DFT results

bare Ta(110), surface Ta atom (bonded to 10 Ta, and to S of the adsorbate; 0.1 Å above the adsorbate-free surface's top heavy atom; one of 2 alike) beside intact adsorbed EtSH, coverage 0.81 per nm²; PBEsol ΔSCF on r2SCAN+rVV10 geometries (remark: its lab check passed, but had no case like this; at best metastable, as a reacted form is lower); Ta 4f7/2 core-level binding energy relative to EF (calibrated against one experimental peak) 21.93 eV; ΔBE(Ta 4f7/2) vs. the substrate peak 0.37 eV
Al6Re (space group Cmcm), rearranged defect that began as C on Al's site, begun on the 8e Al site; LAK + defect scattering theory (remark: not checked against measurements; only the initial slope, as a whole at.% may add far less; a host atom left its site as it relaxed; another form has nearly the same energy); average residual resistivity per at.% over crystal directions, dilute limit 98.4 μΩ cm per at.%
β-Si3N4(0001) with 6.0 F and 6.0 NH per nm², ligand transfer F* + In(CH3)3 → CH3* + InF(CH3)2, which hands CH3 to a top Si atom (originally bonded to 3 N and 1 F), 1.50 nm² cell; ωB97M-V//r2SCAN+rVV10 (remark: r2SCAN+rVV10 missed its lab check on barriers; a higher saddle may lie on the way); activation energy from the adsorbed state 1.83 eV; transition state energy with respect to the separated reactants 1.23 eV; barrier for the reverse step, starting from the adsorbed products 1.59 eV; effective barrier including desorption, defined as the largest rise from any state to a later state 1.83 eV
SiH2Cl2 adsorbed on a free monolayer of MoSe2, coverage 0.66 per nm², intact; r2SCAN+rVV10; Q_Bader(adsorbate), net -0.01 e; E_vac(after adsorption) − E_vac(before adsorption) -0.10 eV
amorphous InGaZnO4 with a low mass density of 5.24 g cm⁻³, O atom (neighbours Ga at 1.81 Å (which has 4 O), Ga at 1.86 Å (4 O), Zn at 2.00 Å (4 O)), defect-free, quenched sample 8, 1 eV broadening, energy scale calibrated to ZnO's measured peak; LAK with a full core hole on r2SCAN geometries (remark: not checked against measurements; a learned potential made the glass); peak absorption cross section at the oxygen K edge (1st peak out of 2) 1.15 Mb; cross section at the 2nd of 2 maxima in the O K-edge NEXAFS 0.80 Mb
Ru(0001) (clean), band of the antisymmetric Ti-Cl stretch of Cl bonded to Ru and Ti (one mode per cell) at the reacting site after the step TiCl3* → TiCl2* + Cl* (earlier: TiCl4 dissociates at its bond to Cl), 1.0 nm² cell; DFT (PBEsol) (remark: such values missed their lab check in r2SCAN+rVV10; the product may have lower forms); harmonic vibrational frequency 380 1/cm
a-HfO2/a-Al2O3 stack, O atom (bonded to 4 Al at 1.81 to 2.04 Å; 4.4 Å from the defect's centre; 4.1 Å into the amorphous Al2O3 from the interface) at an O vacancy (charge +2; 3.1 Å into the amorphous Al2O3 from the interface) in a stack; PBEsol ΔSCF on HSE06 geometries (remark: atoms' shifts narrowly missed their lab check; one small model of the interface; atoms move off their sites; the defect has rebonded away from its first site); EB(O 1s, with defect) − EB(O 1s, same atom without defect) 1.25 eV; O 1s initial-state shift referenced to the same atom without the defect 1.43 eV; final-state term of ΔEB(O 1s) relative to the same atom in the defect-free model -0.18 eV
pristine (-111) facet of m-HfO2, one impact of a neutral 5 eV Cl atom, incident along the normal, on a line that passes 0.80 Å from O 1.2 Å below the top and 1.59 Å from Hf 1.2 Å below the top, slab at 0 K, depths below the host's highest atom, negative above it; r2SCAN molecular dynamics (remark: one trajectory, not a mean); projectile dNN (t = 1.3 fs) 3.73 angstrom; projectile dNN (t = 13.1 fs) 3.24 angstrom; projectile dNN (t = 24.7 fs) 2.79 angstrom; projectile dNN (t = 36.2 fs) 2.42 angstrom; projectile dNN (t = 52.1 fs) 2.10 angstrom; projectile dNN (t = 59.9 fs) 2.08 angstrom